Simulation summary

Cd5Zn5S8Te2 (P1), Sb substituting for Cd (site 5 of 5), 1 in 10; DFT (PBEsol) (remark: doubtful: it relaxed to a cell whose proportions differ from the given one's by over 8%); net spin magnetic moment per cell 0.889 μB; maximum site-projected spin moment 0.227 μB
wurtzite-stannite Cu₂MgS₄Si, substitutional Sb impurity at the S site (Sb_S) (site 2 of 3), 1 in 16; DFT (LDA) (remark: doubtful: the moment doesn't fit the electron count, so bands are partly filled on this k-mesh); net spin magnetic moment per cell 0.533 μB; maximum site-projected spin moment 0.092 μB
Br₉CsHf₂ (P2/c), substitutional S impurity at the Br site (S_Br) (site 2 of 5), 1 in 36; SOGGA; net spin magnetic moment per cell 1.004 μB; maximum site-projected spin moment 0.455 μB
chalcopyrite CuInTe₂, substitutional Ga impurity at the Cu site (Ga_Cu), 1 in 8; DFT (PBEsol) (remark: doubtful); net spin magnetic moment per cell 0.183 μB; maximum site-projected spin moment 0.025 μB
F₁₀HPPb₂ (P1̄), substitutional O impurity at the F site (O_F) (site 3 of 5), 5% O; DFT (LDA); net spin magnetic moment per cell 1 μB; maximum site-projected spin moment 0.906 μB
wurtzite CdTe (P6₃mc), substitutional Co impurity at the Cd site (Co_Cd), 1 in 18; DFT (PBEsol); net spin magnetic moment per cell 3 μB; maximum site-projected spin moment 2.049 μB
AgCl₃Na₂ (C2/m), substitutional Zn impurity at the Ag site (Zn_Ag), 1 in 5; DFT (PBEsol) (remark: doubtful: it relaxed to a cell whose proportions differ from the given one's by over 8%); net spin magnetic moment per cell 0.925 μB; maximum site-projected spin moment 0.337 μB
Pb3TiSn2O9 (P3m1), neutral Sn vacancy (site 1 of 2), 30-atom cell; DFT (PBEsol) (remark: doubtful: the moment doesn't fit the electron count, so bands are partly filled on this k-mesh); net spin magnetic moment per cell 2.526 μB; maximum site-projected spin moment 0.584 μB
rhombohedral perovskite AlBiO₃, substitutional Cu impurity at the Bi site (Cu_Bi), 1 in 8; vdW-DF-cx; net spin magnetic moment per cell 2 μB; maximum site-projected spin moment 0.744 μB
MgO₆V₂ (C2/c), substitutional Cu impurity at the Mg site (Cu_Mg), 1 in 4; r2SCAN+D3(BJ); net spin magnetic moment per cell 1 μB; maximum site-projected spin moment 0.696 μB
NaBS2 (R-3c), Pb substituting for Na, 8.33% Pb; DFT (LDA) (remark: doubtful: the moment doesn't fit the electron count, so bands are partly filled on this k-mesh); net spin magnetic moment per cell 0.890 μB; maximum site-projected spin moment 0.297 μB
cubic spinel Ga₂O₄Zn, substitutional Re impurity at the Ga site (Re_Ga), 25% Re; MS2 (remark: doubtful: the moment doesn't fit the electron count, so bands are partly filled on this k-mesh); net spin magnetic moment per cell 2.139 μB; maximum site-projected spin moment 1.699 μB
Al₄BaO₈Sr (Imm2), neutral H at an interstitial site (Hᵢ), 28-atom cell; PBEsol+D3; net spin magnetic moment per cell 0.958 μB; maximum site-projected spin moment 0.417 μB
Al₄GaIn₃N₈ (P3m1), neutral N monovacancy (V_N) (site 4 of 8), 48-atom cell; DFT (r2SCAN); net spin magnetic moment per cell 1 μB; maximum site-projected spin moment 0.066 μB
AlN₆Sc₄Y (C2/m), neutral Sc monovacancy (V_Sc) (site 2 of 2), 36-atom cell; DFT (r2SCAN) (remark: doubtful: the moment doesn't fit the electron count, so bands are partly filled on this k-mesh); net spin magnetic moment per cell 1.439 μB; maximum site-projected spin moment 0.301 μB
ilmenite-type CaO₃Sn, substitutional Cu impurity at the Ca site (Cu_Ca), 1 in 8; DFT (r2SCAN); net spin magnetic moment per cell 1 μB; maximum site-projected spin moment 0.656 μB
Hg₇STe₆ (I4̄m2), substitutional Au impurity at the Hg site (Au_Hg) (site 4 of 4), 1 in 14; BEEF-vdW (remark: doubtful); net spin magnetic moment per cell 0.330 μB; maximum site-projected spin moment 0.043 μB
CdHgMgS₃ (P3m1), substitutional Al impurity at the Hg site (Al_Hg) (site 2 of 2), 1 in 6; r2SCAN+D3(BJ) (remark: doubtful: the moment doesn't fit the electron count, so bands are partly filled on this k-mesh); net spin magnetic moment per cell 0.556 μB; maximum site-projected spin moment 0.059 μB
chalcopyrite AlCuS₂ (I4̄2d), substitutional Au impurity at the Al site (Au_Al), 1 in 8; DFT (r2SCAN) (remark: doubtful: the moment doesn't fit the electron count, so bands are partly filled on this k-mesh); net spin magnetic moment per cell 0.593 μB; maximum site-projected spin moment 0.050 μB
FeKSSe (P2), neutral Se monovacancy (V_Se), 32-atom cell; vdW-DF2; net spin magnetic moment per cell 0.009 μB; maximum site-projected spin moment 2.819 μB
O₈SiTi₃ (Pm), neutral O monovacancy (V_O) (site 4 of 8), 24-atom cell; DFT (PBEsol); net spin magnetic moment per cell 2 μB; maximum site-projected spin moment 0.408 μB
CoNbSi (F4̄3m), substitutional Fe impurity at the Co site (Fe_Co), 1 in 16; DFT (r2SCAN); net spin magnetic moment per cell 1 μB; maximum site-projected spin moment 0.990 μB
O₂Ti-II (Pbcn), substitutional Na impurity at the Ti site (Na_Ti), 1 in 8; DFT (PBEsol); net spin magnetic moment per cell 3 μB; maximum site-projected spin moment 0.561 μB
MnO₄Pd (C2/m), neutral O monovacancy (V_O) (next to 2 Mn and 1 Pd), 36-atom cell; r2SCAN+rVV10 (remark: not the ground state); net spin magnetic moment per cell 18 μB; maximum site-projected spin moment 2.791 μB